First-principles data

Formula	Symmetry	Functional	Result
CsNa2Th4Mg6P6N4F	I4/mmm	r2SCAN+rVV10	shear modulus 33 GPa; Young's modulus 85 GPa
NiO(OH)2	P212121	r2SCAN+U	formation energy -0.84 eV per atom